First-principles data

calcium thorium fluoride (CaThF6) in Fm-3m, #225 / HISS / CBM effective mass: 0.67 m_e
lithium indium sulfide (LiInS2) in P-4m2, #115 / r2SCAN / CBM effective mass: 0.25 m_e